Computed values

YRu3AlP (P-6m2) was studied in PET-OMat-S (machine-learned potential), where its modulus of rigidity (Hill average) equals 44.04 GPa, its Hill-averaged Young's modulus equals 121.3 GPa, its stiffness matrix element C11 equals 185.6 GPa, its stiffness matrix element C12 equals 145.1 GPa, its stiffness matrix element C13 equals 142.1 GPa and its stiffness matrix element C33 equals 273.3 GPa.

Within PET-OMat-S (machine-learned potential), Ru5Al4 (I4/mmm) is found to have a modulus of rigidity (Hill average) of 60.32 GPa, a Hill-averaged Young's modulus of 159.6 GPa, a stiffness matrix element C11 of 323.3 GPa, a stiffness matrix element C12 of 64.24 GPa, a stiffness matrix element C13 of 94.01 GPa and a stiffness matrix element C33 of 214.3 GPa.

Within PET-OMat-S (machine-learned potential), Ga2MnS2Se2 (P1) is found to have a modulus of rigidity (Hill average) of 20.31 GPa, a Hill-averaged Young's modulus of 51.40 GPa, an isotropic Poisson ratio (VRH) of 0.265, a longitudinal acoustic velocity (polycrystalline average) of 3.933 km s⁻¹, a polycrystalline shear wave velocity of 2.223 km s⁻¹ and a Debye temperature Θ_D from the average sound velocity of 255.1 K.

Within PET-OMAD-S (machine-learned potential), Zn3Pb3SeTe5 (P2/m) is found to have a modulus of rigidity (Hill average) of 18.33 GPa, a Hill-averaged Young's modulus of 48.93 GPa, an isotropic Poisson ratio (VRH) of 0.335, a longitudinal acoustic velocity (polycrystalline average) of 3.059 km s⁻¹, a polycrystalline shear wave velocity of 1.525 km s⁻¹ and a Debye temperature Θ_D from the average sound velocity of 169.9 K.

Within PET-MAD-S 1.6 (machine-learned potential), Ba3SiBr2 (Immm) is found to have a modulus of rigidity (Hill average) of 11.69 GPa, a Hill-averaged Young's modulus of 29.94 GPa, an isotropic Poisson ratio (VRH) of 0.280, a longitudinal acoustic velocity (polycrystalline average) of 3.014 km s⁻¹, a polycrystalline shear wave velocity of 1.665 km s⁻¹ and a Debye temperature Θ_D from the average sound velocity of 162.4 K.

Within MACE-MPA-0 (machine-learned potential), FeRh4La2As3 (P-4m2) is found to have a modulus of rigidity (Hill average) of 41.57 GPa, a Hill-averaged Young's modulus of 112.7 GPa, a stiffness matrix element C11 of 187.7 GPa, a stiffness matrix element C12 of 86.85 GPa, a stiffness matrix element C13 of 111.5 GPa and a stiffness matrix element C33 of 180.9 GPa.

Within r²SCAN, NiMnF6 (R-3) is found to have a modulus of rigidity (Hill average) of 40.73 GPa, a Hill-averaged Young's modulus of 91.36 GPa, a stiffness matrix element C11 of 81.03 GPa, a stiffness matrix element C12 of -10.28 GPa, a stiffness matrix element C13 of 36.14 GPa and a stiffness matrix element C33 of 119.7 GPa.

Within SevenNet-l3i5 (machine-learned potential), ZnCu2GeS2Te2 (C2) is found to have a modulus of rigidity (Hill average) of 18.88 GPa, a Hill-averaged Young's modulus of 51.18 GPa, an isotropic Poisson ratio (VRH) of 0.356, a longitudinal acoustic velocity (polycrystalline average) of 4.018 km s⁻¹, a polycrystalline shear wave velocity of 1.902 km s⁻¹ and a Debye temperature Θ_D from the average sound velocity of 223.3 K.

Within SevenNet-0 (machine-learned potential), Mn7Pt (P-6m2) is found to have a modulus of rigidity (Hill average) of 70.85 GPa, a Hill-averaged Young's modulus of 197.1 GPa, a stiffness matrix element C11 of 398.1 GPa, a stiffness matrix element C12 of 308.4 GPa, a stiffness matrix element C13 of 200.7 GPa and a stiffness matrix element C33 of 501.3 GPa.

TaMg2N3 (C2/c) was studied in MACE-MPA-0 (machine-learned potential), where its modulus of rigidity (Hill average) equals 63.50 GPa, its Hill-averaged Young's modulus equals 162.2 GPa, its isotropic Poisson ratio (VRH) equals 0.277, its longitudinal acoustic velocity (polycrystalline average) equals 5.838 km s⁻¹, its polycrystalline shear wave velocity equals 3.241 km s⁻¹ and its Debye temperature Θ_D from the average sound velocity equals 463.9 K.

Within GGA-PBEsol, AlGaPSb (Pmc2_1) is found to have a modulus of rigidity (Hill average) of 36.33 GPa, a Hill-averaged Young's modulus of 92.02 GPa, an isotropic Poisson ratio (VRH) of 0.267, an empirical Vickers hardness estimate of 5.485 GPa and a longitudinal acoustic velocity (polycrystalline average) of 5.174 km s⁻¹.

HgAuCsTe2 (Cmme) was studied in MACE-MPA-0 (machine-learned potential), where its modulus of rigidity (Hill average) equals 4.34 GPa, its Hill-averaged Young's modulus equals 11.87 GPa, its isotropic Poisson ratio (VRH) equals 0.366, its longitudinal acoustic velocity (polycrystalline average) equals 1.767 km s⁻¹, its polycrystalline shear wave velocity equals 0.813 km s⁻¹ and its Debye temperature Θ_D from the average sound velocity equals 79.96 K.

Ga3Co2Zr3 (P-62m) was studied in PET-OMat-S (machine-learned potential), where its modulus of rigidity (Hill average) equals 61.13 GPa, its Hill-averaged Young's modulus equals 157.0 GPa, its stiffness matrix element C11 equals 190.8 GPa, its stiffness matrix element C12 equals 89.29 GPa, its stiffness matrix element C13 equals 87.21 GPa and its stiffness matrix element C33 equals 181.9 GPa.

Within PET-OMAD-S (machine-learned potential), SnCu2Sr2Ge3 (Amm2) is found to have a modulus of rigidity (Hill average) of 32.69 GPa, a Hill-averaged Young's modulus of 82.72 GPa, an isotropic Poisson ratio (VRH) of 0.265, a longitudinal acoustic velocity (polycrystalline average) of 4.055 km s⁻¹, a polycrystalline shear wave velocity of 2.292 km s⁻¹ and a Debye temperature Θ_D from the average sound velocity of 273.7 K.

In2K2IBr5 (P1) was studied in r²SCAN, where its modulus of rigidity (Hill average) equals 4.91 GPa, its Hill-averaged Young's modulus equals 13.28 GPa, its isotropic Poisson ratio (VRH) equals 0.352, its longitudinal acoustic velocity (polycrystalline average) equals 2.424 km s⁻¹ and its polycrystalline shear wave velocity equals 1.157 km s⁻¹.

ZnCa2O3 (Immm) was studied in MACE-MPA-0 (machine-learned potential), where its modulus of rigidity (Hill average) equals 41.32 GPa, its Hill-averaged Young's modulus equals 110.9 GPa, its isotropic Poisson ratio (VRH) equals 0.342, its longitudinal acoustic velocity (polycrystalline average) equals 6.405 km s⁻¹, its polycrystalline shear wave velocity equals 3.137 km s⁻¹ and its Debye temperature Θ_D from the average sound velocity equals 448.9 K.